| formula | space group | case | functional | result |
|---|---|---|---|---|
| ScInTe3 | Cmc21 | at 300 K | r2SCAN+rVV10 | median group speed of heat-carrying modes in the direction of poorest heat conduction 1.1 km s⁻¹; median τ of heat-carrying phonons along the direction of lowest κ 62 ps |
| SrAu2P4 | Fddd | at 600 K | r2SCAN meta-GGA | median group speed of heat-carrying modes in the direction of poorest heat conduction 1.3 km s⁻¹; median τ of heat-carrying phonons along the direction of lowest κ 9.8 ps |
| Cu2HfTe3 | C2/m | at 600 K | r2SCAN meta-GGA | v_median of heat carriers along the axis of largest κ 1.4 km s⁻¹; median τ of heat-carrying phonons along the κ_max direction 9.5 ps |
| Mn2SnS6 | C2/m | at 300 K | r2SCAN+rVV10 | median group speed of heat-carrying modes in the direction of poorest heat conduction 1.5 km s⁻¹; median τ of heat-carrying phonons along the direction of lowest κ 63 ps |
| CoCrS2 | P-4m2 | at 300 K | r2SCAN+rVV10 | v_median of heat carriers along the axis of largest κ 3.0 km s⁻¹; median τ of heat-carrying phonons along the κ_max direction 37 ps |
| Ag2CdO4 | I4_1/amd | at 300 K | r2SCAN meta-GGA | v_median of heat carriers along the axis of largest κ 3.4 km s⁻¹; median τ of heat-carrying phonons along the κ_max direction 5.8 ps |
| Y2Ti2O5Se2 | I4/mmm | at 300 K | r2SCAN meta-GGA | median group speed of heat-carrying modes in the direction of poorest heat conduction 2.6 km s⁻¹; median τ of heat-carrying phonons along the direction of lowest κ 26 ps |
| K2ZnTe2 | Ibam | at 300 K | r2SCAN+rVV10 | v_median of heat carriers along the axis of largest κ 1.2 km s⁻¹; median τ of heat-carrying phonons along the κ_max direction 7.2 ps |
| KZnP | P6_3/mmc | at 600 K | r2SCAN meta-GGA | median group speed of heat-carrying modes in the direction of poorest heat conduction 1.4 km s⁻¹; median τ of heat-carrying phonons along the direction of lowest κ 4.0 ps |
| 2H-tungsten diselenide | - | at 300 K | r2SCAN+rVV10 | v_median of heat carriers along the axis of largest κ 2.2 km s⁻¹; median τ of heat-carrying phonons along the κ_max direction 48 ps |
| CaBi2O4 | C2/m | at 600 K | r2SCAN+rVV10 | median group speed of heat-carrying modes in the direction of poorest heat conduction 1.5 km s⁻¹; median τ of heat-carrying phonons along the direction of lowest κ 8.2 ps |
| BiScSe3 | P21/m | at 600 K | r2SCAN+rVV10 | v_median of heat carriers along the axis of largest κ 1.3 km s⁻¹; median τ of heat-carrying phonons along the κ_max direction 4.5 ps |
| lead(II) oxide | Pnma | at 300 K | r2SCAN+rVV10 | median group speed of heat-carrying modes in the direction of poorest heat conduction 0.90 km s⁻¹; median τ of heat-carrying phonons along the direction of lowest κ 31 ps |
| RbEuSiS4 | P2_12_12_1 | at 600 K | r2SCAN+rVV10 | median group speed of heat-carrying modes in the direction of poorest heat conduction 1.2 km s⁻¹; median τ of heat-carrying phonons along the direction of lowest κ 7.0 ps |
| CsHoCdTe3 | Cmcm | at 300 K | r2SCAN+rVV10 | v_median of heat carriers along the axis of largest κ 1.1 km s⁻¹; median τ of heat-carrying phonons along the κ_max direction 12 ps |
| gallium telluride | R3m | at 300 K | r2SCAN+rVV10 | v_median of heat carriers along the axis of largest κ 1.6 km s⁻¹; median τ of heat-carrying phonons along the κ_max direction 48 ps |